1. BaCl2·2H2O (P21/c): r²SCAN u_rms(H) along a at 298 K 0.211 Å, r.m.s. amplitude of vibration of hydrogen parallel to the b axis at 298 K 0.191 Å, root-mean-square displacement of hydrogen along the c axis at 298 K 0.212 Å, u_rms(Cl) along a at 298 K 0.151 Å, r.m.s. amplitude of vibration of chlorine parallel to the b axis at 298 K 0.141 Å, root-mean-square displacement of chlorine along the c axis at 298 K 0.144 Å
2. CaLaAsSe (R3m), at 600 K: r²SCAN+rVV10 intragranular κ_lat along the a axis (grain size 100 nm) 2.9 W/(m K), lattice thermal conductivity κL of an individual 100 nm crystallite along the b axis 2.9 W/(m K), lattice thermal conductivity κL of an individual 100 nm crystallite along the c axis 1.7 W/(m K)
3. Fe₉Co₇ (Pm3̄m): r²SCAN pressure dependence ∂νi/∂P of the highest-frequency vibration 3.3 cm-1/GPa, −d ln ω_max/d ln V 2.08, minimum mode Grüneisen parameter γ_min (ω ≥ 50 cm-1) 0.97, bulk modulus B 203 GPa
4. MgZn₂Se₃ (Cc): r²SCAN distance between the nearest zinc and selenium atoms 2.45 Å, distance between the nearest magnesium and selenium atoms 2.55 Å
5. La₅Ru₃Ga₂ (I2₁3): r²SCAN phonon energy at 50% accumulation of the 77 K electrical resistivity 8.8 meV
6. HoPtSb (F4̄3m): r²SCAN root-mean-square displacement of Ho along one axis at 0 K 0.031 Å, root-mean-square displacement of Pt along one axis at 0 K 0.032 Å, root-mean-square displacement of Sb along one axis at 0 K 0.034 Å
7. K₂Ge(IO₃)₆ (R3̄): r²SCAN lattice vibrational free energy at 50 K 63 meV/atom, lattice vibrational free energy at 100 K 60 meV/atom, lattice vibrational free energy at 200 K 47 meV/atom, lattice vibrational free energy at 298 K 27 meV/atom, lattice vibrational free energy at 600 K -72 meV/atom, lattice vibrational free energy at 1000 K -259 meV/atom
8. pyrite-type magnesium difluoride, electron carriers: r²SCAN + spin-orbit coupling thermoelectric power (TEP) at 600 K with doping of 1e+18 per cubic centimetre -497 uV/K, thermoelectric power (TEP) at 600 K with doping of 1e+19 per cubic centimetre -302 uV/K, thermoelectric power (TEP) at 600 K with doping of 1e+20 per cubic centimetre -126 uV/K